LDA predicts that V3IrN (Pm-3m) has a density of states within about 0.2 eV of the Fermi level of 0.780 states/eV per atom. rev-vdW-DF2 predicts that VRuIrSi$_{3}$ (Pmm2, no. 25) has a density of states within about 0.2 eV of the Fermi level of 0.620 states/eV per atom. PBEsol predicts that PdNiPtSi$_{2}$ (Pmc2$_{1}$, no. 26) (+1.2% (100) biaxial strain) has a density of states within about 0.2 eV of the Fermi level of 0.158 states/eV per atom, an energy relative to the unstrained cell of 2.401 meV/atom and a mean in-plane stress, positive in tension of 2.441 GPa. revTPSS predicts that AgAl$_{7}$ (Fm$\bar{3}$m, no. 225) has a density of states within about 0.2 eV of the Fermi level of 0.301 states/eV per atom. WC gives Au$_{2}$CuSn (Fm$\bar{3}$m, no. 225) (at p = 2 GPa) a density of states within about 0.2 eV of the Fermi level of 0.268 states/eV per atom and a mean Fermi velocity of 9.105 10⁵ m/s. LAK predicts that TiVO$_{4}$ (I$\bar{4}$m2, no. 119) (-1.5% (001) biaxial strain) has a density of states within about 0.2 eV of the Fermi level of 0.565 states/eV per atom, a spin polarisation near the Fermi level of 100 % and a largest spin moment on one atom of 1.058 μB. HSE06 gives TaRh$_{4}$Al$_{5}$ (P4/mmm, no. 123) a density of states within about 0.2 eV of the Fermi level of 0.210 states/eV per atom. r²SCAN predicts that Ni3AgSb2Bi (Cm) (-0.75% uniaxial strain along [001]) has a density of states within about 0.2 eV of the Fermi level of 0.409 states/eV per atom, an energy relative to the unstrained cell of 0.324 meV/atom and a uniaxial stress, positive in tension of -0.776 GPa. r²SCAN gives ZrRuSi (P$\bar{6}$2m, no. 189) a density of states within about 0.2 eV of the Fermi level of 0.426 states/eV per atom. r²SCAN predicts that Mg$_{2}$RhAl$_{3}$ (R$\bar{3}$m, no. 166) (at p = 15 GPa) has a density of states within about 0.2 eV of the Fermi level of 0.280 states/eV per atom. r²SCAN gives Hf$_{2}$Zr$_{2}$NbN$_{5}$ (R$\bar{3}$m, no. 166) (remark: doubtful) a density of states within about 0.2 eV of the Fermi level of 0.367 states/eV per atom. AM05 gives La$_{4}$Ru$_{4}$AlGa (C2, no. 5) (biaxially strained by +2.4% in the (100) plane, cell otherwise fixed) a density of states within about 0.2 eV of the Fermi level of 0.526 states/eV per atom. MS-B86bl gives BaZnCd$_{6}$ (P4/mmm, no. 123) (+2% (110) biaxial strain) a density of states within about 0.2 eV of the Fermi level of 0.465 states/eV per atom. LDA predicts that Hf2Zr2CN3 (P3m1) (at 4.5 GPa) has a density of states within about 0.2 eV of the Fermi level of 0.259 states/eV per atom. PBEsol predicts that ordered Sn$_{0.6}$Ge$_{0.1}$Si$_{0.3}$ (R3m, no. 160) (remark: doubtful: the k-mesh, or the interpolation on it, may be too coarse) has a density of states within about 0.2 eV of the Fermi level of 0.135 states/eV per atom. LDA predicts that V3In (P63/mmc) (remark: doubtful: the average over energy may be far from the value at the Fermi level itself, and can even change the other way) has a density of states within about 0.2 eV of the Fermi level of 1.452 states/eV per atom.